Formula  Method  Al-F distance in the transition state (breaking bond) [Å]  Magnitude of the transition state's imaginary frequency (rigid slab) [cm-1]  Net Bader charge on the adsorbate in the transition state [e]  Zero-point correction to the forward barrier [eV]
elementary step Al(C2H5)F2* → Al(C2H5)F* + F* at the Al/Ru-terminated (110) surface of RuAl  rev-vdW-DF2  2.79  87  -0.14  -0.02